LDA gives a neutral Si monovacancy (site 2 of 3) in Ge$_2$SiSn in P1, #1 (24-atom cell, μ$_i$ = μ$_i$(pure element)) (remark: doubtful) a formation energy of 1.5 eV. PBE predicts that the (11$\bar{2}$0) facet of NiAs-type zirconium monotelluride in P6$_3$/mmc, #194 (3.7 Å thick layer) has an E$_{surf}$ of 0.7 J/m². PBE predicts that Au$_3$BiIn$_2$ in C2/m, #12 has a minimum nearest-neighbour distance of 2.936 Å. PBE gives half-Heusler NiSiTi (remark: doubtful) a mean electronic dielectric constant ε$_∞$ of 21.66.